First-principles data

r²SCAN run on Li2Ba2Mg2Al2GeSiN8 [P-4], gap: HSE06, wavelength: 589, thickness: 500 finished: computed Kane energy at the minimum direct band gap = 0.11 eV